## NbMoTi2O8 (C222), -4.5% biaxial strain in the (001) plane
PET-OMat-S (machine-learned potential) results
volume: 12.4 Å³/atom

## Zr2N2O (C2/m), +3% biaxial strain in the (100) plane, other dimensions held
r2SCAN results
mean in-plane stress, positive in tension: 13.76 GPa